Computed values

Formula & Method & Remark & log10(k$_1$/s⁻¹), forward step, T = 200 °C & log10(k$_1$/s⁻¹), forward step, T = 300 °C & log10(k$_1$/s⁻¹), forward step, T = 400 °C & Base-10 logarithm of the per-site reverse rate constant in s⁻¹ at 300 °C and unit coverages \\
\hline
the reaction SiF* → F* + Si* on Mo/Si-terminated tetragonal MoSi2(110) & harmonic transition-state theory on optB88-vdW//rev-vdW-DF2 & the same calculation in rev-vdW-DF2 missed its lab check on barriers & 5.3 & 6.6 & 7.5 & 7.5 \\
the reaction Ti(N(CH3)2)2(Cp)* → Ti(N(CH3)2)(Cp)* + N(CH3)2* on N/Ti-terminated TiN(100) & harmonic transition-state theory on RPBE//rev-vdW-DF2 & - & 3.8 & 5.5 & 6.8 & 3.1 \\